Computed values

oxygen vacancy near the SiO2/Si(110) interface, site in the amorphous SiO2 film, 3.5 Å off interface 1, CN = 2 (Si) by TASK (remark: one site in one model; one charge is only metastable; not converged with the cell's size; the same calculation in HSE06 missed its lab check) → Et − Ev (+2/+1), Si -1.03 eV, Et − Ev (+2/0), Si -1.57 eV
O vacancy near an interface of the HfO2/SiO2/Si(001) stack, 0.1 Å into the amorphous HfO2 from interface 2, the first interface of SiO2 with HfO2, at a site bonded to 2 Hf + 1 Si by HSE06 (remark: one site in one model; the glass itself may hold the carrier; a nearby site is lower; a lower state of another sort isn't counted; the defect moves or rebonds away from this site; includes a wider rearrangement of the stack; not converged with the cell's size; a lower structure may be missing; this method missed its lab check) → Et − Ev (+2/0), Si 0.96 eV, Ec − E(+2/0), Si 0.16 eV, Et − Ev (+2/0), a-SiO2 4.47 eV, separation between the amorphous SiO2 conduction-band edge and the +2/0 trap level, EC − Et 3.00 eV, Et − Ev (+2/0), a-HfO2 4.16 eV, separation between the amorphous HfO2 conduction-band edge and the +2/0 trap level, EC − Et 1.39 eV
nitrogen vacancy near the Si4O5N2/Si(001) interface, site in the amorphous Si4O5N2 film, 0.1 Å off interface 2, CN = 3 (Si) by HISS (remark: one site in one model; a metastable level in HSE06; the defect moves or rebonds away from this site; includes a wider rearrangement of the stack; the same calculation in HSE06 missed its lab check) → Et − Ev (0/-1), Si 1.02 eV
nitrogen vacancy near the Si3N4/Si(111) interface, site in the amorphous Si3N4 film, 2.9 Å off interface 2, CN = 3 (Si) by r²SCAN (remark: one site in one model; one charge is only metastable; includes a wider rearrangement of the stack; the same calculation in HSE06 missed its lab check) → Et − Ev (+1/-1), Si -0.19 eV, Et − Ev (0/-1), Si -1.27 eV